First-principles data

When orthorhombic Ga₅InSc₆ [Immm] is calculated with r²SCAN, the bulk modulus is 81 GPa. When Au2SeBr3 [P-1] is calculated with r2SCAN with spin–orbit coupling, the valence-band spin-splitting energy is 0.00 meV, the valence-band spin-splitting coefficient α is 0.00 eV Å, the conduction band spin-splitting energy is 0.00 meV and the coefficient α of the linear-in-k spin splitting in the conduction band is 0.00 eV Å. We ran r²SCAN on Sc4AuZn3 [P4/mmm] and found that its ⟨q_Bader⟩(Sc) is 1.50 e, its ⟨q_Bader⟩(Au) is -1.79 e and its ⟨q_Bader⟩(Zn) is -1.40 e. We ran r2SCAN+U on monoclinic Li₃MnO₆Ru [C2] and found that its paramagnetic Curie–Weiss temperature is -83 K. We ran HSE06 on trigonal B₂K₃Nb₃O₁₂ [P31m] and found that its calculated min. direct gap is 3.97 eV and its calculated fundamental gap including spin–orbit effects is 3.92 eV. We ran r2SCAN with spin–orbit coupling on orthorhombic OPb [P2₁2₁2₁] and found that its valence-band spin-splitting energy is 13 meV and its conduction band spin-splitting energy is 160 meV. When SrSc2Ni3 [P4/mmm] is calculated with r²SCAN, the density of electronic states at ε_F is 0.67 per eV per atom. When monoclinic MnO₇P₂Zn [P2₁/c] is calculated with r2SCAN+U, the formation energy relative to the convex hull is 0.0 meV/atom and the density ρ is 3.90 g/cm³. When Ca3Pt4Si4 [Immm] is calculated with r²SCAN, the density of electronic states at ε_F is 0.38 per eV per atom. When Sc3NbPt12 [P4/mmm] is calculated with r²SCAN, the plasma frequency is 3.29 eV, the √⟨v_F²⟩ is 3.82 ×10⁵ m/s, the figure of merit ρ_0λ is 20.3 ×10⁻¹⁶ Ω m², the min. plasma freq. is 3.15 eV, the ω_p,max is 3.36 eV and the ρλ along the most favorable axis is 19.0 ×10⁻¹⁶ Ω m². When triclinic C₁₂H₃₄B₁₂N₄ [P-1] is calculated with r2SCAN+rVV10, the energy offset between the first and second valence bands is 0.00 eV. When tetragonal Ba₂Ga₄In₃Zn [P-4m2] is calculated with r²SCAN, the plasma frequency is 4.00 eV, the √⟨v_F²⟩ is 7.18 ×10⁵ m/s, the figure of merit ρ_0λ is 23.5 ×10⁻¹⁶ Ω m², the min. plasma freq. is 2.95 eV, the ω_p,max is 4.43 eV and the ρλ along the most favorable axis is 19.6 ×10⁻¹⁶ Ω m². When NiCoPd2Te6 [R3] is calculated with r²SCAN, the ⟨q_Bader⟩(Ni) is 0.20 e, the ⟨q_Bader⟩(Co) is 0.26 e, the ⟨q_Bader⟩(Pd) is -0.15 e and the ⟨q_Bader⟩(Te) is -0.03 e. We ran r²SCAN on monoclinic Ca₄O₉P₂ [P2₁] and found that its m_e* is 0.57 m_0. We ran r2SCAN+rVV10 on C10H20N2O6 [P21/c] and found that its density ρ is 1.37 g/cm³. We ran r²SCAN on orthorhombic CuNi₃Zr₄ [Pmm2] and found that its density of electronic states at ε_F is 0.62 per eV per atom. We ran r²SCAN on CaTaGe3 [P63/mmc] and found that its 5d orbital population per Ta atom (occupied states) is 4.2, its E_F-referenced center of mass of the occupied Ta 5d partial DOS is -2.67 eV, its 4s orbital population per Ge atom (occupied states) is 1.4, its E_F-referenced center of mass of the occupied Ge 4s partial DOS is -8.94 eV, its 4p orbital population per Ge atom (occupied states) is 3.1 and its E_F-referenced center of mass of the occupied Ge 4p partial DOS is -3.16 eV. We ran r2SCAN+U+rVV10 on monoclinic Cl₅MnRbSr [C2/c] and found that its Sr NQCC (absolute value) is 47.8 MHz, its highest nuclear quadrupole resonance frequency of strontium is 7.96 MHz, its EFG V_zz (Mn) is 1.86 ×10²¹ V/m², its η_Q(Mn) is 0.57, its Mn NQCC (absolute value) is 14.9 MHz and its highest nuclear quadrupole resonance frequency of manganese is 4.22 MHz. When Cs2K2RuO4 [C2/m] is calculated with r²SCAN, the mean Cs Bader volume is 33.7 Å³, the mean K Bader volume is 20.4 Å³, the mean Ru Bader volume is 19.7 Å³ and the mean O Bader volume is 16.5 Å³. When Ba2AuSn [P4/mmm] is calculated with r²SCAN, the worst-axis resistivity scaling figure of merit ρ_0 × λ is 49.9 ×10⁻¹⁶ Ω m². When triclinic Ni₈P₂Zn [P-1] is calculated with r²SCAN, the reflectance at 450 nm is 48 %, the reflectance at 550 nm is 53 %, the reflectance at 633 nm is 57 % and the reflectance at 650 nm is 58 %. We ran r²SCAN on Nd2Fe12P7 [P-6] and found that its plasma frequency is 0.95 eV, its √⟨v_F²⟩ is 0.95 ×10⁵ m/s, its figure of merit ρ_0λ is 57.1 ×10⁻¹⁶ Ω m², its min. plasma freq. is 0.84 eV, its ω_p,max is 1.13 eV and its ρλ along the most favorable axis is 41.4 ×10⁻¹⁶ Ω m². When monoclinic AlAu₃Y [P2₁/m] is calculated with r²SCAN, the N(E_F) including spin-orbit coupling is 0.34 per eV per atom. We ran r²SCAN on monoclinic AlCaZn₁₁ [C2/m] and found that its 3d-projected local density of states at the Fermi level per eV per calcium atom is 0.43, its 3d-projected local density of states at the Fermi level per eV per zinc atom is 0.006 and its 3p-projected local density of states at the Fermi level per eV per aluminum atom is 0.24. When Sr3MgAg3 [C2/m] is calculated with r²SCAN, the 4d-projected local density of states at the Fermi level per eV per strontium atom is 0.64 and the 4d-projected local density of states at the Fermi level per eV per silver atom is 0.025. When monoclinic Cr₂MgMn₄O₁₂ [C2] is calculated with r2SCAN+U+rVV10, the μ_0M is 1.03 T. We ran r2SCAN+rVV10 on BaLa5S6 [C2/m] and found that its elastic stiffness constant C46 is 28.8 GPa. We ran r²SCAN on tetragonal BaCu₂Sb₂ [I4/mmm] and found that its interband ε_2 averaged over 800–2500 nm is 12. When monoclinic Al₂Si₄Sr₃ [C2/m] is calculated with r²SCAN, the unscreened intraband plasma energy is 3.81 eV, the minimum unscreened plasma energy over polarizations is 2.45 eV, the ħω of the lowest plasmon is 13.03 eV, the solar absorptivity of the opaque material is 53 %, the T_lum (film thickness 10 nm) is 50 % and the width of the hyperbolic region is 0.00 eV. When rhombohedral Al₂MgMnPt₄ [R-3m] is calculated with r²SCAN, the 3d orbital population per Mn atom (occupied states) is 5.5, the E_F-referenced center of mass of the occupied Mn 3d partial DOS is -3.35 eV, the 5d orbital population per Pt atom (occupied states) is 9.2, the E_F-referenced center of mass of the occupied Pt 5d partial DOS is -3.96 eV, the 3p orbital population per Al atom (occupied states) is 2.5 and the E_F-referenced center of mass of the occupied Al 3p partial DOS is -4.56 eV. When tetragonal CeLiOS [P4/nmm] is calculated with r²SCAN, the m_e* is 3.20 m_0. When YbNi2 [Fd-3m] is calculated with r²SCAN, the unscreened intraband plasma energy is 3.30 eV, the ħω of the lowest plasmon is 13.74 eV, the plasmonic figure of merit −ε′/ε″ at 633 nm is 0.18, the solar absorptivity of the opaque material is 39 %, the T_lum (film thickness 10 nm) is 24 % and the interband ε_2 averaged over 800–2500 nm is 43.